Computed values

Within HSE06, HgCoC4N4Se4 (I-4) (+0.8% biaxial strain in the (001) plane) is found to have a strain normal to the (001) plane of -1.038 %.

MnFePd2Ni4 (P4/mmm) (+1% biaxial strain in the (001) plane) was studied in PBEsol, where its strain normal to the (001) plane equals -1.152 %.

Within r2SCAN, Fr₂CuCl₅ (P4/mmm, tetragonal) ((001) biaxial strain, ε = -0.75%) is found to have a strain normal to the (001) plane of 0.573 %.

Within r2SCAN, Ta₄Ru₂NiAl₉ (P4mm, tetragonal) ((001) biaxial strain, ε = -3%) is found to have a strain normal to the (001) plane of 4.307 %.

AuCu₂GaS₄ (I4̄2m, tetragonal) ((001) biaxial strain, ε = -1%) was studied in r2SCAN, where its strain normal to the (001) plane equals 1.494 %.

YTi₂N₃ (I4/mmm, tetragonal) ((001) biaxial strain, ε = +1%) was studied in r2SCAN, where its strain normal to the (001) plane equals -0.519 %.

Within r2SCAN, ruthenia (P4₂/mnm, tetragonal) ((001) biaxial strain, ε = -2%) is found to have a strain normal to the (001) plane of 1.443 %.

Ag₈Ni (I4/mmm, tetragonal) ((001) biaxial strain, ε = -1.5%) was studied in r2SCAN, where its strain normal to the (001) plane equals 2.584 %.